At the PBE+D3(BJ) level, GaAlSe2Te in R3m (at the lattice parameters of ScGaSe2Te) shows a density of states within about 0.2 eV of the Fermi level of 0.295 states/eV per atom.

According to r2SCAN, GaIn3 in Cmmm has a longest distance from In to its first shell of neighbours of 3.289 Å.

According to r2SCAN, antifluorite Mg2Ge has a lattice constant a of 6.354 Å, a density of 3.140 g/cm³, a mean distance to the nearest neighbour of 2.751 Å, a shortest distance from Mg to its first shell of neighbours of 2.751 Å and a longest distance from Mg to its first shell of neighbours of 2.751 Å. As measured, Mg2Ge (Fm-3m) has a = 6.39 Å and a density of 3.09 g/cm³ (298 K).

According to PBEsol, Hg2CaSb2 in I4/mmm (8 GPa) has a density of states within about 0.2 eV of the Fermi level of 0.436 states/eV per atom.

At the PBE level, HfZrN2 in C2/m (+3% uniaxial strain along [001]) shows a lattice constant a of 12.28 Å, a lattice constant b of 3.154 Å, a lattice constant c of 5.668 Å, a density of 10.15 g/cm³, a mean distance to the nearest neighbour of 2.275 Å and a shortest distance from N to its first shell of neighbours of 2.266 Å.

At the PBEsol level, AlScO3 in R3 (R3 ordered phase, 62% dissimilar pairs) shows a density of 3.984 g/cm³, a mean distance to the nearest neighbour of 1.933 Å, a lattice constant a of 5.053 Å and a lattice constant c of 27.13 Å. Experiment gives AlScO3 (perovskite, Pnma) a density of 4.28 g/cm³.

At the PBEsol level, PdPt2Si in Pmc21 shows a formation energy of -0.4 eV per atom.

At the PBE+D3(BJ) level, Sn3ZnO4 in I4mm shows a lowest optical phonon at the zone centre (negative if imaginary) of 79.84 cm⁻¹.

According to LDA, NbTa2TiO8 in Immm has a density of states within about 0.4 eV of the Fermi level of 0.529 states/eV per atom.

According to HSE06@PBE, Bi3SbSeTe5 in Cm (+2% equibiaxial strain in (100), other strain components zero) has a calculated smallest direct gap of 0.419 eV.

At the PBEsol level, 3C-RuBaO3 (under uniaxial strain of +2% in the [111] direction, other dimensions fixed) shows a spin polarisation near the Fermi level of 3.77 % and a uniaxial stress, positive in tension of 5.539 GPa.

According to rSCAN, Ti4CdMgO8 in F-43m has a density of states within about 0.4 eV of the Fermi level of 0.382 states/eV per atom, a spin polarisation near the Fermi level of 77.67 % and a largest spin moment on one atom of 0.825 μB.

At the rev-vdW-DF2 level, MoWO6 in P21/m shows a formation energy of -2.1 eV per atom.

At the PBE level, B2 RuAl shows a density of states within about 0.2 eV of the Fermi level of 0.814 states/eV per atom and a mean Fermi velocity of 5.436 10⁵ m/s.

At the PBE level, TaAlO4 in P2/c (remark: doubtful: it includes the strain energy of another functional's geometry) shows an energy relative to the Pnc2 structure of -27.52 meV/atom.

At the PBE0 level, Al2GaSb3 in I-4m2 (-1% [001] uniaxial strain) shows a calculated smallest direct gap of 1.970 eV.